Calculated properties

formula	space group	theory	κ$_L$ along a at 300 K (BTE, r2SCAN) [W/m-K]	b-axis lattice thermal conductivity at 300 K from the Boltzmann transport equation with r2SCAN [W/m-K]	c-axis lattice thermal conductivity at 300 K from the Boltzmann transport equation with r2SCAN [W/m-K]	phonon mean-free-path at a normalised accumulated thermal conductivity of 0.5 at 300 K (Peierls–Boltzmann equation, r²SCAN) [nm]	isotropic average of the lattice thermal conductivity tensor at 300 K without isotopic disorder (phonon Boltzmann equation, r2SCAN meta-GGA) [W/m-K]	four-phonon scattering fraction for heat-carrying modes at 300 K from the Boltzmann transport equation with r2SCAN [%]
Ba$_2$La$_2$MgZr$_3$O$_{12}$	P1, triclinic	r2SCAN	2.12	2.12	2.32	34.3	2.19	9.2
aluminum antimonate	Cmmm, orthorhombic	r2SCAN	47.62	28.56	57.97	72.6	45.19	2.5